Within PBE, MgSn2Pb2Se3Te2 (space group Cm) (remark: doubtful: the cell and its end members may not have kept one structure) is found to have an energy relative to the composition-weighted average of MgPb$_4$Se$_3$Te$_2$ and MgSn$_4$Se$_3$Te$_2$ in their Cm forms of 2.429 meV per atom.